Calculations on interstitial Fe in monoclinic hafnium(IV) oxide (charge +2, spin 2, about Ci symmetry, nucleus: O with 4 Hf at 2.17 to 2.24 Å, 3.09 Å from the atom with the most spin, mean of 2 alike) with DD-PBE0 on HSE06 geometries yield a Fermi contact hyperfine coupling a_iso of ¹⁷O of -0.14 MHz, an anisotropic part b of the ¹⁷O hyperfine interaction (A∥ = a_iso + 2b) of -0.48 MHz, a CQ(¹⁷O) of -0.69 MHz and a local spin population from Voronoi analysis of 0.002 electrons.